Simulation summary

When AlMe2(OiPr) adsorbed on bare cubic TaN(100), distorted (coverage 0.65 per nm², intact) is calculated with r2SCAN+rVV10 (remark: the thin slab distorts; the surface is metastable, as it has a lower form), the shortest bond from adsorbate C to surface Ta is 2.59 Å, the shortest bond from adsorbate H to surface Ta is 2.31 Å, the shortest bond from adsorbate O to surface Ta is 2.14 Å, the shortest bond from adsorbate Al to surface N is 1.87 Å, the largest change in Al-O bond length on adsorption is 0.123 Å and the largest change in Al-C bond length on adsorption is 0.074 Å.